Computed values

compound	symmetry	system	theory	remark	result
Au$_3$Hf	Pmmn, No. 59	(100)-oriented top face, current lying in the (100) plane and normal to [001], single-crystalline, specularity p = 0, a axis shorter than b	r²SCAN + a Boltzmann size-effect model	not checked against measurements; its bulk resistivity comes from a calculation that missed its lab check	electrical resistivity at T = 295 K for a square cross-section interconnect line with 5 nm width 29.9 μΩ·cm; electrical resistivity at T = 295 K for a square cross-section interconnect line with 10 nm width 22.1 μΩ·cm; electrical resistivity at T = 295 K for a square cross-section interconnect line with 20 nm width 18.1 μΩ·cm
AlNi$_2$Lu$_2$	Immm, No. 71	(010)-oriented single crystal, current in the (010) plane at 90° to [100], completely diffuse boundary scattering at the surfaces	r²SCAN + a Boltzmann size-effect model	not checked against measurements; its bulk resistivity comes from a calculation that missed its lab check	electrical resistivity at T = 295 K for a square cross-section interconnect line with 5 nm width 43.8 μΩ·cm; electrical resistivity at T = 295 K for a square cross-section interconnect line with 10 nm width 32.7 μΩ·cm; electrical resistivity at T = 295 K for a square cross-section interconnect line with 20 nm width 27.2 μΩ·cm
Co$_2$MoB$_4$	Immm, No. 71	(111)-oriented single crystal, current in the (111) plane at 90° to [1-10], completely diffuse boundary scattering at the surfaces	r²SCAN + a Boltzmann size-effect model	not checked against measurements; its bulk resistivity comes from a calculation that missed its lab check	electrical resistivity at T = 295 K for a square cross-section interconnect line with 5 nm width 64.5 μΩ·cm; electrical resistivity at T = 295 K for a square cross-section interconnect line with 10 nm width 40.0 μΩ·cm; electrical resistivity at T = 295 K for a square cross-section interconnect line with 20 nm width 27.3 μΩ·cm
Pt$_2$W	Immm, No. 71	Fuchs–Sondheimer p = 0, no grain-boundary scattering, averaged over orientations	r²SCAN+SOC + a Boltzmann size-effect model	not checked against measurements; its bulk resistivity comes from a calculation that missed its lab check	electrical resistivity at T = 295 K for a square cross-section interconnect line with 5 nm width 59.8 μΩ·cm; electrical resistivity at T = 295 K for a square cross-section interconnect line with 10 nm width 44.1 μΩ·cm; electrical resistivity at T = 295 K for a square cross-section interconnect line with 20 nm width 36.3 μΩ·cm; electrical resistivity at T = 295 K for a square cross-section interconnect line with 50 nm width 31.8 μΩ·cm
Cu$_2$Lu	Imma, No. 74	(110)-oriented single crystal, current in the (110) plane at 90° to [1-11], completely diffuse boundary scattering at the surfaces	r²SCAN + a Boltzmann size-effect model	not checked against measurements; its bulk resistivity comes from a calculation that missed its lab check	electrical resistivity at T = 295 K for a square cross-section interconnect line with 5 nm width 53.7 μΩ·cm; electrical resistivity at T = 295 K for a square cross-section interconnect line with 10 nm width 38.0 μΩ·cm; electrical resistivity at T = 295 K for a square cross-section interconnect line with 20 nm width 30.2 μΩ·cm
AlLuSi	Cmcm, No. 63	(100)-oriented single crystal, current in the (100) plane at 90° to [001], completely diffuse boundary scattering at the surfaces	r²SCAN + a Boltzmann size-effect model	not checked against measurements; its bulk resistivity comes from a calculation that missed its lab check	electrical resistivity at T = 295 K for a square cross-section interconnect line with 5 nm width 98.5 μΩ·cm; electrical resistivity at T = 295 K for a square cross-section interconnect line with 10 nm width 61.4 μΩ·cm; electrical resistivity at T = 295 K for a square cross-section interconnect line with 20 nm width 42.8 μΩ·cm
monoclinic CoGe	C2/m	(111) top surface, current in that plane and perpendicular to [1-10], single crystal with fully diffuse surfaces	r²SCAN + a Boltzmann size-effect model	not checked against measurements; its bulk resistivity comes from a calculation that missed its lab check	electrical resistivity at T = 295 K for a square cross-section interconnect line with 5 nm width 59.0 μΩ·cm; electrical resistivity at T = 295 K for a square cross-section interconnect line with 10 nm width 42.4 μΩ·cm; electrical resistivity at T = 295 K for a square cross-section interconnect line with 20 nm width 34.1 μΩ·cm